Relaxed structures from a DFT study of an O vacancy near the interface of amorphous SiO2 on monolayer MoS2

They can include metastable forms and reference structures, such as a clean host or a free molecule. Learned potentials proposed many of the starting structures, and made any amorphous part.

A periodic cell (H16Mo32O171S64Si82, charge +2), relaxed in HSE06+D3(BJ):
365
Lattice="12.6898 10.9897 0 -12.6898 10.9897 0 0 0 22.2049" pbc="T T T"
S -7.166 8.473 1.334
S -3.984 8.481 1.347
S -11.938 11.226 1.345
S -8.761 11.231 1.333
S -5.582 11.228 1.343
S 2.337 13.968 1.348
S 5.52 13.966 1.345
S 8.696 13.965 1.348
S 3.929 16.706 1.341
S -0.823 2.984 1.353
S 2.341 2.992 1.354
S -5.585 5.714 1.354
S -2.39 5.719 1.368
S 0.762 5.728 1.37
S 3.931 5.724 1.374
S -0.825 8.469 1.365
S 2.357 8.467 1.404
S 5.519 8.466 1.367
S 8.695 8.482 1.362
S -2.406 11.218 1.356
S 0.757 11.217 1.363
S 3.924 11.218 1.353
S 7.101 11.219 1.351
S 10.276 11.217 1.352
S -7.168 13.977 1.357
S -3.993 13.969 1.361
S -0.826 13.967 1.357
S -5.593 16.701 1.388
S -2.401 16.705 1.372
S 0.754 16.711 1.352
S -0.834 19.459 1.351
S 2.346 19.46 1.358
Mo 0.76 2.061 2.888
Mo -3.992 4.805 2.887
Mo -0.821 4.807 2.903
Mo 2.345 4.811 2.908
Mo 5.512 4.804 2.912
Mo 3.938 7.547 2.914
Mo -5.573 7.556 2.87
Mo -2.413 7.556 2.895
Mo 0.753 7.553 2.911
Mo 7.118 7.557 2.897
Mo -10.345 10.313 2.875
Mo -7.175 10.312 2.87
Mo -4.003 10.302 2.884
Mo -0.826 10.301 2.902
Mo 2.345 10.314 2.907
Mo 5.514 10.312 2.891
Mo 8.685 10.303 2.891
Mo 11.866 10.302 2.888
Mo -2.41 13.049 2.896
Mo -8.76 13.056 2.879
Mo -5.584 13.051 2.892
Mo 0.759 13.051 2.895
Mo 3.931 13.056 2.88
Mo 7.105 13.052 2.886
Mo 10.28 13.052 2.887
Mo -3.99 15.793 2.907
Mo -0.821 15.797 2.9
Mo 2.346 15.8 2.886
Mo 5.514 15.797 2.882
Mo -2.412 18.545 2.894
Mo 0.756 18.544 2.885
Mo 3.935 18.538 2.871
S -0.822 2.973 4.423
S 2.347 2.967 4.43
S -5.583 5.728 4.414
S -2.416 5.722 4.431
S 0.756 5.722 4.45
S -7.164 8.464 4.382
S -4.006 8.472 4.421
S -0.835 8.471 4.442
S 2.343 8.476 4.444
S 5.535 8.474 4.418
S 8.697 8.475 4.428
S -11.924 11.218 4.423
S -8.764 11.23 4.403
S -5.594 11.214 4.42
S -2.426 11.211 4.421
S 0.757 11.226 4.441
S 3.932 11.244 4.423
S 7.101 11.225 4.429
S 10.27 11.215 4.413
S -7.176 13.954 4.433
S -3.996 13.958 4.437
S -0.822 13.97 4.428
S 2.349 13.97 4.424
S 5.517 13.97 4.42
S 8.693 13.966 4.424
S -5.579 16.713 4.441
S -2.405 16.715 4.44
S 0.766 16.719 4.43
S 3.934 16.717 4.418
S -0.823 19.461 4.428
S 2.352 19.466 4.41
S 3.931 5.718 4.453
H 4.746 9.092 6.369
H -7.681 9.216 6.382
H 10.629 11.95 6.818
O -7.914 9.906 7.011
H -2.488 12.275 7.001
O -1.174 1.16 7.119
H -1.031 6.385 7.055
O 4.269 9.569 7.059
O -1.569 12.474 7.176
H -0.948 17.82 7.429
O 8.892 8.592 7.605
O -1.68 3.733 7.728
H -3.043 18.979 7.682
O -1.683 6.391 7.759
H -2.634 7.877 7.762
O -3.235 8.638 7.787
O -1.747 17.702 7.945
O 0.775 2.624 8.043
O -1.851 15.022 7.978
Si -0.845 2.393 8.089
O 0.514 13.734 8.107
Si -1.117 13.607 8.213
O -5.588 9.559 8.274
O 6.567 9.449 8.378
Si -7.148 9.934 8.417
Si 5.057 9.967 8.388
Si -1.838 5.046 8.661
O 5.026 11.562 8.65
Si -4.378 8.702 8.906
Si 8.003 8.932 8.891
Si -1.904 16.373 8.873
O -7.348 11.416 9.026
O -9.493 13.007 9.073
O 2.974 13.146 9.081
O -3.297 5.103 9.346
Si 1.629 2.175 9.356
O -4.86 7.23 9.398
O -7.794 8.845 9.43
Si 1.415 13.325 9.391
O -3.358 16.513 9.546
O 4.2 9.312 9.621
O -1.192 2.053 9.657
O -0.63 4.98 9.738
Si 4.353 12.573 9.687
Si -8.054 12.654 9.743
O -7.055 13.917 9.677
O 7.765 7.647 9.843
O 8.66 10.094 9.795
O -1.406 13.148 9.768
O 6.729 15.89 9.805
O -6.011 16.246 9.775
O -11.69 11.73 9.854
O -0.67 16.271 9.914
Si -4.62 5.774 10.013
O 0.843 11.884 9.952
O 5.368 13.743 10.053
Si -4.714 17.099 10.21
O -3.883 9.451 10.251
O 1.787 5.849 10.383
O 4.13 16.018 10.412
Si -0.494 0.858 10.507
O 1.315 3.293 10.524
O 4.137 4.893 10.456
O -1.528 10.592 10.493
O 11.177 10.59 10.452
O 1.192 14.444 10.548
Si -7.062 15.284 10.523
Si -0.667 11.948 10.56
Si 5.517 15.235 10.635
O 1.752 17.013 10.595
Si 0.633 4.748 10.693
Si 0.588 15.917 10.848
Si 9.62 10.694 10.916
Si -8.146 8.835 10.984
Si 4.14 8.838 11.115
Si -3.032 10.464 11.115
O 4.065 11.765 11.084
O -3.697 11.96 11.125
O 9.232 12.262 11.144
Si 3.147 5.852 11.242
O 3.755 7.335 11.252
O -8.261 12.412 11.327
Si 3.208 16.996 11.294
O -9.202 10.001 11.352
O 3.868 18.437 11.369
O -4.416 5.734 11.628
O -4.657 16.918 11.816
O -1.963 6.252 11.858
O -6.799 9.07 11.876
O 5.444 9.225 11.965
O 2.776 9.636 11.951
O -0.213 1.181 12.076
O 0.358 7.855 12.107
O -0.454 12.257 12.149
O -3.63 14.459 12.116
O -6.804 15.152 12.125
O 0.232 5.139 12.236
O -2.193 16.736 12.206
O -2.985 3.597 12.335
O 9.407 9.934 12.34
Si -8.921 11.297 12.28
Si -4.139 12.944 12.336
O 5.687 15.243 12.254
Si -3.123 5.232 12.438
Si 3.411 11.237 12.418
O 0.207 16.002 12.431
O -5.751 12.885 12.485
Si 8.948 13.15 12.465
Si -0.541 6.528 12.585
O 7.348 13.378 12.609
Si -3.58 16.013 12.587
O -2.956 9.958 12.661
O 0.852 20.81 12.724
O 2.91 5.546 12.822
O -10.301 11.919 12.814
O 2.177 12.138 12.849
O 3.037 16.508 12.841
Si 1.412 8.826 12.859
Si -11.817 11.423 13.011
O -0.418 18.548 12.956
Si -0.881 17.011 13.08
Si 0.634 11.79 13.21
Si -6.617 14.017 13.252
Si -6.751 9.666 13.385
O 0.687 10.156 13.414
Si 6.379 14.375 13.411
Si 5.737 9.846 13.453
O -7.905 10.811 13.456
O 7.169 10.535 13.583
O 4.477 10.909 13.575
Si 8.805 10.591 13.698
O 9.294 12.152 13.725
O -3.551 12.277 13.696
Si 0.619 19.54 13.683
O -5.314 10.26 13.776
O 2.256 7.928 13.869
Si -3.759 10.678 13.885
O -8.014 13.558 13.928
O 1.99 18.708 13.941
O -3.141 5.529 14.013
Si 2.749 6.385 14.197
O -0.856 6.792 14.154
O -3.721 16.104 14.179
Si 2.681 17.28 14.207
O -7.078 8.46 14.397
O 5.278 13.625 14.372
O 0.464 0.703 14.54
O 5.624 8.689 14.545
O 0.291 12.652 14.534
O -5.719 14.505 14.517
O 7.255 15.257 14.45
O -1.238 16.766 14.643
O 4.207 6.506 14.887
Si -2.224 6.439 14.968
O 9.327 9.775 14.975
O 1.63 16.353 15.09
O 4.03 17.465 15.088
O 0.073 20.129 15.097
O 1.664 5.765 15.221
O -3.119 7.719 15.345
O -3.166 10.299 15.321
Si -2.734 16.743 15.278
Si -8.52 13.593 15.47
O 3.107 3.776 15.647
Si -7.761 7.711 15.633
Si 4.934 7.727 15.643
O -3.375 18.186 15.615
Si 0.256 21.614 15.727
O 3.298 14.565 15.816
O -9.209 12.2 15.868
Si 4.792 13.955 15.886
Si 0.783 12.54 16.033
O 2.249 11.913 16.122
Si -5.742 14.26 16.113
Si 7.352 15.086 16.058
Si 9.238 8.708 16.184
O -1.874 5.605 16.303
Si -3.308 9.016 16.279
Si 2.064 15.426 16.308
Si 1.945 4.629 16.351
O 3.817 8.604 16.427
O -8.731 8.737 16.42
O 11.677 11.136 16.546
O 8.026 13.661 16.472
O -7.274 13.889 16.471
O -4.8 13.011 16.58
O 5.802 15.014 16.564
O -2.641 15.767 16.561
O -6.616 7.216 16.683
O 6.034 7.21 16.714
O -11.146 10.626 16.702
O 0.701 3.657 16.758
O -4.459 5.252 16.754
O 0.925 14.133 16.824
O -0.232 11.679 16.887
O 4.622 12.667 16.864
O -5.21 15.551 16.948
O 7.842 9.021 16.964
O -4.769 9.06 16.989
Si -9.982 11.641 17.165
O -2.198 19.791 17.181
O -2.082 9.018 17.315
Si -2.96 5.164 17.417
Si 3.25 12.023 17.41
O 2.304 16.267 17.634
O 2.45 5.309 17.732
Si -3.768 15.611 17.721
Si -5.884 8.179 17.791
Si 6.714 8.217 17.821
O -2.604 12.064 17.808
O -2.736 3.658 17.922
O 9.679 12.078 17.892
Si 8.855 13.448 17.857
O 2.092 1.85 18.046
Si 3.862 9.081 17.975
Si -8.68 9.226 17.965
Si 11.227 11.648 18.003
Si -4.033 12.78 17.997
O 3.474 10.636 18.11
O -8.935 10.816 18.073
Si 0.77 2.792 18.154
Si -1.109 11.789 18.258
O -0.522 1.891 18.444
O 5.422 9.002 18.432
O -7.142 8.983 18.467
O 2.432 12.939 18.508
O -2.844 6.16 18.65
Si 1.045 13.746 18.627
O -3.645 14.249 18.573
O 0.005 19.274 18.563
Si -1.515 19.855 18.645
O -0.015 8.146 18.692
O -3.507 16.822 18.704
O 2.8 19.462 18.725
O 2.747 8.271 18.787
Si -1.411 8.957 18.784
H -5.836 11.777 18.9
O -5.068 7.486 18.992
O -4.894 11.889 19.021
O -0.316 13.016 19.001
O 7.478 7.649 19.109
O 11.3 10.429 19.061
O 7.768 13.536 19.053
O -1.023 10.49 19.175
Si 2.105 5.052 19.316
Si 2.213 16.293 19.274
O 1.029 3.829 19.364
Si 1.37 19.159 19.447
O 1.204 15.03 19.529
Si -3.61 7.167 19.648
Si 1.35 7.939 19.562
O -2.519 19.062 19.636
H 4.267 15.437 19.68
Si -3.799 18.067 19.674
O -2.551 8.398 19.792
O 1.503 17.587 19.849
H 8.043 13.338 19.948
O 3.66 16.128 19.941
O 1.458 6.378 19.951
H 3.749 3.81 20.183
O 3.436 4.713 20.161
O 1.141 20.12 20.708
O 1.161 8.92 20.817
O -3.852 6.517 21.088
O -3.968 17.628 21.199
H -4.736 6.275 21.369
H -4.78 17.204 21.49
H 1.724 20.041 21.471
H 1.753 8.835 21.574

A periodic cell (H16Mo32O171S64Si82, charge +1, net moment 1 μB), relaxed in HSE06+D3(BJ):
365
Lattice="12.6898 10.9897 0 -12.6898 10.9897 0 0 0 22.2049" pbc="T T T"
S -0.828 2.815 1.539
S 2.341 2.822 1.544
S -5.588 5.555 1.544
S -2.41 5.561 1.545
S 0.761 5.569 1.546
S 3.927 5.56 1.549
S -7.178 8.31 1.547
S -3.999 8.318 1.543
S 5.516 8.311 1.549
S 8.694 8.319 1.549
S -8.767 11.061 1.546
S -5.595 11.06 1.542
S -2.415 11.054 1.545
S 3.924 11.062 1.549
S 7.098 11.059 1.546
S 10.274 11.052 1.545
S -7.174 13.807 1.545
S -4 13.803 1.544
S -0.827 13.807 1.545
S 5.515 13.805 1.547
S 8.69 13.799 1.542
S -0.837 8.31 1.554
S 2.348 8.312 1.577
S -11.936 11.057 1.551
S 0.753 11.059 1.553
S 2.341 13.812 1.55
S -5.588 16.546 1.55
S 3.925 16.549 1.552
S -2.409 16.552 1.551
S 0.759 16.558 1.553
S -0.837 19.297 1.557
S 2.349 19.3 1.583
Mo 0.758 1.902 3.081
Mo -3.997 4.641 3.078
Mo 2.342 4.649 3.088
Mo -0.828 4.651 3.075
Mo -5.58 7.392 3.072
Mo -2.421 7.393 3.082
Mo 0.75 7.393 3.09
Mo 3.932 7.386 3.088
Mo 7.111 7.393 3.077
Mo -7.179 10.148 3.082
Mo -4.01 10.139 3.078
Mo -0.832 10.141 3.09
Mo 5.512 10.148 3.084
Mo 8.683 10.14 3.083
Mo -10.348 10.153 3.094
Mo 2.341 10.152 3.094
Mo -8.762 12.894 3.079
Mo -5.588 12.89 3.082
Mo -2.416 12.888 3.081
Mo 0.757 12.891 3.086
Mo 3.928 12.893 3.084
Mo 7.103 12.89 3.084
Mo 10.275 12.887 3.08
Mo -7.177 15.635 3.085
Mo -3.997 15.632 3.083
Mo -0.829 15.64 3.083
Mo 2.342 15.638 3.094
Mo 5.514 15.634 3.084
Mo -2.42 18.383 3.089
Mo 0.75 18.384 3.096
Mo 3.933 18.375 3.091
Mo -0.832 21.131 3.089
S -0.825 2.827 4.597
S 2.343 2.815 4.621
S -5.581 5.561 4.613
S -2.418 5.558 4.611
S 0.75 5.561 4.625
S 3.93 5.558 4.627
S -7.161 8.303 4.601
S -4.009 8.306 4.614
S -0.837 8.307 4.625
S 2.342 8.311 4.625
S 5.525 8.304 4.603
S 8.682 8.309 4.621
S -11.938 11.066 4.628
S -8.762 11.074 4.619
S -5.592 11.06 4.619
S -2.433 11.05 4.605
S 0.753 11.063 4.63
S 3.928 11.071 4.622
S 7.099 11.061 4.622
S 10.263 11.053 4.609
S -7.175 13.804 4.621
S -4 13.801 4.622
S -0.828 13.814 4.605
S 2.343 13.804 4.626
S 5.517 13.805 4.623
S 8.693 13.802 4.62
S -2.419 16.548 4.619
S 3.933 16.547 4.629
S -5.583 16.551 4.617
S 0.75 16.552 4.632
S -0.837 19.301 4.63
S 2.344 19.303 4.628
H -7.839 8.838 6.73
H 4.931 8.84 6.74
O -1.549 1.432 7.121
H -0.923 6.73 7.11
O -1.373 12.23 7.164
H -0.833 17.587 7.227
O -8.14 9.52 7.337
H -2.171 11.711 7.27
O 4.62 9.47 7.397
H 10.856 11.581 7.482
O -1.692 4.016 7.676
O -1.655 6.694 7.73
H -2.526 8.313 7.651
O 9.688 9.042 7.721
O -3.089 9.102 7.685
O -1.761 14.861 7.726
H -2.473 19.22 7.687
O -1.618 17.547 7.779
O 0.647 2.793 7.922
Si -0.981 2.616 8.046
O -5.56 9.85 7.987
O 7.21 9.831 7.988
O 0.633 13.697 7.969
Si -0.987 13.491 8.074
Si -7.103 10.08 8.429
Si 5.676 10.092 8.434
Si -1.838 5.331 8.605
O 5.291 11.649 8.639
Si 8.429 9.048 8.723
Si -4.336 9.064 8.699
O -7.471 11.631 8.678
Si -1.859 16.193 8.652
O 3.09 13.113 8.87
O -9.581 13.219 8.883
O -4.748 7.561 9.128
Si 1.554 2.409 9.217
O -3.324 5.372 9.223
O 7.996 7.555 9.17
Si 1.547 13.286 9.245
O -3.352 16.294 9.242
O -6.036 5.336 9.477
Si -8.135 12.824 9.511
Si 4.552 12.781 9.495
O -7.122 14.072 9.467
O 5.491 14.075 9.513
O -6.067 16.379 9.516
O -1.279 2.289 9.625
O -0.671 5.256 9.726
O -1.292 13.146 9.656
O 0.945 0.988 9.774
Si -4.655 6.108 9.786
O -7.223 9.296 9.833
O 0.944 11.856 9.817
O -0.697 16.046 9.768
Si -4.648 17.085 9.82
O 5.566 9.397 9.889
O -3.969 9.827 10.075
O 8.779 9.836 10.085
O 4.086 16.136 10.242
O 4.055 5.016 10.286
Si -7.123 15.447 10.301
Si 5.551 15.48 10.293
O 1.293 3.551 10.363
O 1.714 6.133 10.387
O 11.22 10.784 10.395
O 1.298 14.387 10.429
O 1.657 16.984 10.416
Si -0.532 1.111 10.454
O -1.481 10.65 10.46
Si -0.546 11.96 10.453
Si 0.603 4.982 10.661
O 3.898 7.539 10.658
Si 0.582 15.82 10.715
O 3.644 18.639 10.704
Si 3.198 6.153 11.015
Si -8.197 8.947 11.046
Si -3.016 10.653 11.032
Si 9.72 10.71 11.018
Si 3.138 17.166 11.026
Si 4.63 8.883 11.062
O -3.547 12.191 11.127
O 9.13 12.227 11.107
O 4.336 12.396 11.059
O -8.302 12.523 11.092
O -9.258 10.136 11.299
O -4.57 6.053 11.406
O 3.445 9.959 11.371
O -4.549 17.017 11.436
O -6.797 15.33 11.89
O 5.868 15.358 11.883
O -0.251 1.478 12.006
O -2.132 6.043 11.966
O -0.299 12.31 12.042
O -2.104 16.953 12.001
Si 3.749 11.36 12.119
Si -8.965 11.491 12.132
O -3.483 3.665 12.153
O 0.221 5.183 12.246
O -3.484 14.618 12.191
Si -3.514 5.284 12.342
Si 8.65 13.143 12.349
O 0.193 15.957 12.298
O 5.554 8.726 12.381
O -7.254 8.754 12.355
O -5.666 13.124 12.422
Si -4.048 13.11 12.367
O 7.028 13.155 12.394
Si -3.504 16.242 12.379
O -3.008 10.03 12.53
O 9.732 10.095 12.524
O 0.75 21.059 12.507
O 3.094 5.989 12.633
O 3.125 16.923 12.636
O -0.256 7.802 12.726
O 2.325 11.92 12.669
O -10.336 12.132 12.681
O -0.13 18.584 12.727
Si -0.819 6.263 12.862
Si 0.925 8.859 12.93
Si -11.861 11.649 12.888
Si -0.78 17.119 12.904
Si 0.809 11.927 13.094
Si -6.59 14.274 13.083
Si 6.117 14.303 13.068
O 4.779 11.032 13.312
O -7.939 11.073 13.316
Si 0.718 19.747 13.445
Si -6.93 9.825 13.53
O -5.412 10.345 13.505
Si 5.831 9.811 13.556
O 7.327 10.366 13.551
O 2.165 8.218 13.731
O -3.583 12.285 13.703
O 9.11 12.334 13.696
O -7.983 13.759 13.732
O 4.733 13.77 13.726
O 2.232 19.192 13.671
O 0.45 10.31 13.845
Si -3.859 10.674 13.764
Si 8.891 10.715 13.774
O -3.752 5.559 13.902
O -3.764 16.538 13.933
Si 2.767 6.711 14.035
Si 2.813 17.717 14.008
O -5.774 14.89 14.347
O 6.948 14.911 14.323
O 0.416 0.855 14.425
O -1.252 6.141 14.414
O -1.242 16.999 14.451
O 0.566 12.561 14.552
O 1.625 5.979 14.926
O 4.147 6.842 14.867
O -7.155 9.109 14.946
O 1.668 16.979 14.907
O 4.187 17.815 14.868
O 0.09 20.238 14.867
Si -2.75 6.069 15.049
O 5.545 9.1 14.96
O -3.35 10.057 15.146
Si -2.743 17.035 15.076
O 2.863 3.824 15.237
O 9.392 10.086 15.155
Si -8.575 13.829 15.242
Si 4.179 13.877 15.248
O 2.881 14.794 15.24
Si 0.435 11.165 15.39
O -3.417 7.463 15.506
O -3.343 18.468 15.504
Si 0.314 21.688 15.561
Si -7.842 7.947 15.822
Si 4.834 7.943 15.825
O -9.041 12.382 15.766
O 3.784 12.411 15.795
Si -5.879 14.647 15.944
Si 6.865 14.706 15.928
Si 1.837 4.782 16.013
Si 1.877 15.799 15.992
Si -3.456 8.888 16.246
Si 9.258 8.904 16.246
O 1.765 10.776 16.159
O 5.287 14.517 16.239
O -2.647 5.043 16.286
O -0.849 11.139 16.287
O -7.452 14.43 16.251
O -2.7 16.019 16.326
O -10.982 10.677 16.363
O -5.075 13.299 16.374
O 7.662 13.368 16.393
O 0.569 14.938 16.443
O 0.553 3.893 16.48
O 11.83 11.143 16.528
O -9.001 8.624 16.719
O 3.668 8.636 16.705
O -5.191 4.944 16.773
O -5.248 15.856 16.822
O -6.713 7.378 16.852
O 5.946 7.357 16.857
Si -9.965 11.781 16.944
Si 2.793 11.815 16.907
O 7.853 9.126 17.049
O -2.122 8.887 17.148
O -4.809 9.136 17.114
O -2.183 19.898 17.247
O 2.463 5.409 17.372
O -3.006 12.045 17.385
O 2.509 16.383 17.366
Si -3.72 4.921 17.494
O 9.653 12.084 17.543
Si -3.769 15.846 17.527
O 1.92 12.974 17.594
O 1.913 1.975 17.675
Si -1.465 11.767 17.681
Si -4.244 13.013 17.742
Si 0.653 2.985 17.849
Si 8.444 13.101 17.801
Si 0.671 14.005 17.781
Si -5.996 8.366 17.939
Si 6.694 8.366 17.91
Si 11.198 11.779 17.858
O -9.031 11 17.999
O 3.599 10.976 17.998
O -0.655 13.123 18.019
Si -8.825 9.4 18.131
Si 3.863 9.381 18.131
O -0.679 2.151 18.199
O -3.614 3.526 18.291
O -3.623 14.419 18.268
O -3.42 6.136 18.482
O -7.235 9.254 18.539
O 5.455 9.263 18.511
O 0.013 8.444 18.65
Si -1.488 9.048 18.627
O -3.488 17.026 18.56
H -5.787 11.697 18.727
O -0.018 19.483 18.694
Si -1.537 20.047 18.718
O -1.331 10.66 18.85
H 6.954 11.773 18.849
O -5.176 12.41 18.909
Si 2.126 16.198 18.948
Si 2.131 5.199 18.963
O 11.247 10.658 19.034
O 7.434 12.595 18.953
O 1.031 14.978 19.015
O 1.028 4 19.051
O -9.965 8.81 19.104
O 2.739 8.784 19.112
O -5.245 7.751 19.226
O 7.445 7.764 19.198
O 1.488 17.537 19.539
H 3.962 4.072 19.591
O 1.519 6.535 19.595
Si -3.751 7.228 19.626
Si 1.316 8.13 19.584
O -2.559 8.342 19.623
H 3.963 15.103 19.63
Si 1.306 19.14 19.579
Si -3.789 18.172 19.658
O -2.568 19.246 19.689
O 3.475 4.87 19.793
O 3.441 15.88 19.826
O 0.916 8.729 21.018
O 0.944 19.687 21.044
O -3.776 6.609 21.103
O -3.888 17.585 21.146
H -4.565 6.167 21.423
H -4.68 17.125 21.432
H 1.538 8.643 21.749
H 1.593 19.6 21.749
